Calculated properties

Within GGA-PBEsol, MnAl(110) in Pm-3m (6.2 Å thick) is found to have a calculated electronic band gap of 0.00 eV.

The (10-10) surface of Zr2PdAl3 in P63/mmc (13.9 Å film) was studied in r²SCAN, where its density of states within about 0.2 eV of the Fermi energy equals 0.857 states/eV per atom.

LaLuO2Bi2S4 in Imma was studied in SevenNet-0+D3(BJ) (machine-learned potential), where its cell volume per atom equals 21.5 Å3/atom.

Substitutional mercury on the aluminum site (Hg(Al)) (4-fold site) in La2ScPt4Al3 in C222 (1 out of 9) was studied in GGA-PBEsol, where its density of states within about 0.4 eV of the Fermi energy equals 0.743 states/eV per atom.

Zr2CoNiSb2(110) in I-42d (6.4 Å thick) was studied in HSE, where its work function φ equals 3.91 eV.

Within r2SCAN+SOC, the (110) surface of MgScAu2 in Fm-3m (9.3 Å film) is found to have a work function φ of 3.78 eV.

Substitutional bromine on the oxygen site (Br(O)) (site 1 of 2) in Sn3O4 in P21/c (1 out of 16) was studied in r2SCAN+D3(BJ), where its ΔE_sub equals 4.32 eV.

Within MS1, substitutional tellurium on the bismuth site (Te(Bi)) (site 1 of 2) in CaBiO3 in R3 (1 out of 6) is found to have a calculated largest spacing between adjacent energy levels near the Fermi level of 1.382 eV and a calculated HOMO-LUMO gap of 0.000 eV.